Calculated properties

compound  space group  system  functional  remark  result
lateral Pt diffusion within the coincidence-lattice interface of Ir(111) on Ti-terminated TiN(111)  -  domain-matched at 16:13 surface unit cells, 13.9° twist, TiN carrying strains of 0.8% and 0.8%  DFT (r2SCAN)  this method missed its lab check; an idealized interface; metastable, as the host can rebuild around the defect  E_segr vs the solute in its ground-state site in bulk Ir (<0 = bound) -0.36 eV
amorphous SiO2 with 4.1 OH per nm²  -  Cl atom (bonded to Nb; Cl-Nb 2.26 Å) of intact adsorbed NbCl5, coverage 0.69 per nm²  HSE06 ΔSCF on r²SCAN+rVV10 geometries  not checked against measurements; one small patch, and a learned potential made the glass; the surface is metastable, as it has a lower form  core-level Cl 2p3/2 binding-energy shift relative to Cl bonded to Nb in gaseous NbCl5, a mean over 5 such atoms -0.76 eV
amorphous Ga-Zn oxide (Ga:Zn = 1:2)  -  Zn atom (bonded to 4 O and 1 H; to 4 O without the defect; 1.30 Å from the defect) at an O vacancy holding one H (charge -1; as H on metal; the missing O was bonded to 1 Ga and 2 Zn; nearest metals Zn at 1.3 Å, Zn at 2.0 Å, Ga at 2.7 Å, Ga at 3.2 Å and Ga at 3.4 Å)  LAK on r²SCAN geometries  such values missed their lab check; a learned potential made the glass; metals trap two of the electrons, and in HSE06 such forms are almost never as stable as charge +1  ⁶⁷Zn quadrupole coupling constant (C_Q) -8.5 MHz
CuAu-I ordered InGaAs2  P-4m2  Cr on Ga's site, net spin 3 μB at charge 0 and 4 μB at charge -1  r²SCAN + one-dimensional multiphonon theory with HSE06 coupling  one charge would lose its carrier to a band; from an extrapolated curve; other routes probably dominate; such values missed their lab check badly, and real capture can be far faster  direct multiphonon hole capture cross-section at 300 K, charge state -1 1.5e-16 cm²
the reaction Ni(Cp)* + H* → Ni* + CpH* on Ni/Si-terminated NiSi(010) (axes b < a < c)  -  -  harmonic transition-state theory on RPBE//rev-vdW-DF2  the surface itself rearranges; the saddle is only one stage's, and another may be higher; DFT didn't follow the whole path  log10 of the forward rate coefficient in s⁻¹ per surface site at 200 °C, for unit coverages of the reactants 3.8; log10 of the forward rate coefficient in s⁻¹ per surface site at 300 °C, for unit coverages of the reactants 5.4; log10 of the forward rate coefficient in s⁻¹ per surface site at 400 °C, for unit coverages of the reactants 6.5; log10 of the backward rate constant in site⁻¹ s⁻¹ at 300 °C and unit coverages 4.8
Si2N2O  -  recoiling Si atom, sinoite-type lattice with c < b < a, bonded to 3 N, 1 O, 200-atom cell at 0 K, recoil direction about 3° from [100] and 59° from a bond to a neighbour, its line 1.5 Å off the N atom 0.9 Å ahead, one trajectory, recoil energy 51.4 eV  r²SCAN molecular dynamics  -  elapsed time t at peak PE 83.2 fs; distance of the primary knock-on atom (PKA) from its initial position when the potential energy is highest 4.68 Å; shortest N-N interatomic distance in the supercell during the trajectory 2.37 Å; minimum N–O distance reached in the cell 1.83 Å; minimum N–Si distance reached in the cell 1.41 Å; shortest O-O interatomic distance in the supercell during the trajectory 2.03 Å
hydroxylated m-ZrO2(-111) at a bridging OH coverage of 4.5 nm⁻²  -  N atom (bonded to 3 C, and to Zr of the surface) of intact adsorbed NMe3, surface coverage 0.75 nm⁻²  r²SCAN ΔSCF on r²SCAN+rVV10 geometries  its lab check passed, but had no case like this  binding energy E_b of the nitrogen 1s level with respect to the vacuum level of the surface without adsorbates (calibrated to one measured line) 404.49 eV
HCOO adsorbed on CO-precovered Ru(10-15) with 8.9 CO per nm²  -  slab area 1.35 × 10⁻¹⁴ cm² per cell  rev-vdW-DF2  the search may have missed a lower arrangement of the layer  q_ads (Bader) -0.55 e; work function change upon adsorption, ΔΦ -0.18 eV; ω_max of the adsorbate (harmonic) 2969 cm⁻¹